First-principles data

Task: estimate the HSE03 result for In4BSb5 in Imm2.
Answer: density of states within about 0.2 eV of the Fermi level 0.017 states/eV per atom

Task: estimate the SevenNet-0 (machine-learned potential) result for ordered In0.6Ga0.4P0.8As0.2 in Imm2 ((001)-plane biaxial strain: -1%).
Answer: energy relative to the unstrained cell 1.390 meV/atom and mean in-plane stress, positive in tension -0.911 GPa

Task: estimate the rVV10 result for Zr3WSSe7 in Pm.
Answer: formation energy -0.97 eV per atom

Q: What does PBEsol give for CsKSeF6 in P312?
A: The bulk modulus is 16 GPa.

Task: estimate the LDA result for WTaSi2 in P-6m2.
Answer: volume 14.9 Å³ per atom

Task: estimate the HSE06 result for ordered Cd0.4Hg0.4Zn0.2S in R3m (remark: without LO-TO splitting).
Answer: highest zone-center phonon 322 cm⁻¹

Task: estimate the PET-MAD-S 1.6 (machine-learned potential) result for Au2AgCu in P4/mmm.
Answer: formation energy -0.05 eV per atom

Task: estimate the HISS result for Pt2CuAl in Cmmm.
Answer: density of states within about 0.2 eV of the Fermi level 0.203 states/eV per atom, mean Fermi velocity 11.04 10⁵ m/s and energy relative to the I4/mmm structure 60.32 meV/atom